Simulation summary

An O atom (bonded to 1 In and 3 Zn; 3.07 Å from the defect) at an O vacancy (charge +2; the missing O was bonded to 2 In and 2 Zn; nearest metals In at 2.4 Å, Zn at 2.5 Å, Zn at 2.7 Å, In at 2.8 Å and Zn at 2.9 Å) in amorphous indium zinc oxide with an atomic In:Zn ratio of 1:2 was studied in r²SCAN (remark: such values missed their lab check; a learned potential made the glass; includes a lasting rearrangement of the glass), where its ¹⁷O QCC (C_Q) equals -1.48 MHz and its electric-field-gradient (EFG) asymmetry η equals 0.55. An O atom (bonded to 4 Zn; 3.10 Å from the defect) at an O vacancy (charge 0; the missing O was bonded to 4 Zn; nearest metals Zn at 1.6 Å, Zn at 1.7 Å, Zn at 1.8 Å, Zn at 2.5 Å and In at 3.0 Å) in amorphous indium zinc oxide with an atomic In:Zn ratio of 1:5 was studied in r²SCAN (remark: such values missed their lab check; a learned potential made the glass; it may ionize in a larger cell), where its ¹⁷O QCC (C_Q) equals 3.59 MHz and its electric-field-gradient (EFG) asymmetry η equals 0.33. An O atom (bonded to 1 In and 3 Zn; 3.58 Å from the defect) at an O vacancy holding one H (charge -1; as H on metal; the missing O was bonded to 1 In, 1 Ga and 2 Zn; nearest metals Ga at 1.5 Å, Zn at 1.9 Å, In at 2.0 Å, Zn at 2.7 Å and Zn at 2.8 Å) in amorphous indium gallium zinc oxide with an atomic ratio of In:Ga:Zn = 5:1:6 was studied in LAK on r2SCAN geometries (remark: such values missed their lab check; a learned potential made the glass; it may ionize in a larger cell; metals trap two of the electrons, and in HSE06 such forms are almost never as stable as charge +1), where its ¹⁷O QCC (C_Q) equals -4.49 MHz. An O atom (bonded to 2 Ga and 1 Zn at 1.80 to 1.98 Å) in amorphous In-Ga-Zn oxide (In:Ga:Zn = 1:3:2) (defect-free, quenched sample 6) was studied in LAK on r2SCAN geometries (remark: such values missed their lab check; a learned potential made the glass), where its ¹⁷O QCC (C_Q) equals 3.58 MHz.